First-principles data

With HSE06 hybrid DFT, we obtain for a Mo substitutional on Sn (Mo_{Sn}) in rutile tin(IV) oxide (charge 0, spin 1, about C2h symmetry, nucleus: Sn with 6 O at 2.05 to 2.07 Å, 3.72 Å from the atom with the most spin, mean of 2 alike) (remark: the isotropic part lacks core polarization) a smallest-magnitude principal value of the ¹¹⁹Sn hyperfine tensor of -69.5 MHz, a principal ¹¹⁹Sn hyperfine coupling constant of intermediate magnitude of -69.9 MHz and a largest-magnitude ¹¹⁹Sn A-tensor principal component of -75.0 MHz.